DFT results

Formula; Space group; Case; Functional; Remark; min. optical phonon freq. at Γ (imag. as negative) [1/cm]
beta-Sn₃N₄; -; -; PET-MAD-S 1.6 (machine-learned potential); -; 37.73
Ti₃SnO₄; Imm2; -; GFN1-xTB (tight binding); doubtful: it relaxed to a cell whose proportions differ from the given one's by over 8%; 68.63
Li7HfO6; R3; -; SevenNet-0 (machine-learned potential); -; 142.6
Sb₂STe₂; R3m; +1% biaxial strain in the (0001) plane, other dimensions held; PBE+D3(BJ); -; 49.03
GaBAsSb; P3m1; -; LDA; -; 30.87
ordered In₀.₅Ga₀.₅N; P3m1; -1.5% uniaxial strain along [11-20]; MACE-MPA-0 (machine-learned potential); -; 99.88
Cd₂GaTaAs₄; Pmm2; -; r2SCAN; -; 38.50
RuCoIrSi6; I4mm; -; MACE-MPA-0 (machine-learned potential); -; 96.42
CaFeH₃; Pm3̄m; -; PBEsol; -; 219.2
ordered Sn₀.₂₅Si₀.₇₅; P3̄m1; -1.5% biaxial strain in the (10-10) plane; PBEsol; -; 44.45
NaTl; Fd-3m; -; r2SCAN+SOC; -; 72.37
TaCu; R3̄m; -; EAM (force field); -; 73.17